r2SCAN+rVV10 run on La4Bi3 (space group I-43d, cubic) finished: atomic volume = 34.3 Å³/atom